First-principles data

* α-cristobalite SiO₂(101) with a single-silanol density of 4.9 nm⁻², reaction Mg-O-H* + ZnEt2 → Mg-O-ZnEt* + C2H6 (next cycle's ligand exchange; following O-H* + MgCp2 → O-Mg(C5H5)* + CpH and then O-Mg(C5H5)* + H2O → O-Mg(OH)* + CpH; the grafted Mg is bonded to two O and one OH of the surface), lateral cell size 1.63 nm²: r²SCAN+rVV10 (remark: includes a rearrangement of the surface; other bonds change too; the starting surface has a lower form) ZPE contribution to the adsorption energy of the intact reactant 0.10 eV